Calculated properties

Crystal, Case, Functional, Remark, Energy of the deepest minimum found relative to the separated reactants [eV], Energy of the separated products relative to the most strongly bound state found [eV]
β-ZrF4 (100) surface, "ligand transfer F* + Al(CH3)2(OCH3) → OCH3* + AlF(CH3)2, which hands OCH3 to a top Zr atom (originally bonded to 6 F), 1.54 nm² surface cell", r²SCAN+rVV10, not checked against measurements, -2.76, 2.11